Calculated properties

[r2SCAN+rVV10] MoF2Cl2 (space group P2/c), at 4.5 GPa: frequency of the lowest Γ-point optical mode (negative values denote imaginary frequencies) = 85.08 cm-1
[PET-OMat-S (machine-learned potential)] BiSeO (space group I4/mmm, no. 139), under uniaxial strain of -1% in the [001] direction: energy difference ΔE with respect to the unstrained lattice = 0.534 meV per atom, longitudinal stress in uniaxial tension (+) or compression (−) = -0.825 GPa
[B3LYP] HfSn3SSe7 (space group P3m1, no. 156), (0001)-plane biaxial strain: -1.2%: calculated smallest direct gap = 2.046 eV
[WC] ZrNb2Al (space group P4/mmm, no. 123) (remark: doubtful): mean magnitude of the group velocity on the Fermi surface = 3.384 10⁵ m/s